DFT results

Hf5Ge3 (10-10) (P6_3/mcm)/ZnS (110) (F-43m) by r2SCAN+rVV10 (remark: this method failed a lab check: work of separation) → interface separation energy 2.53 J m⁻²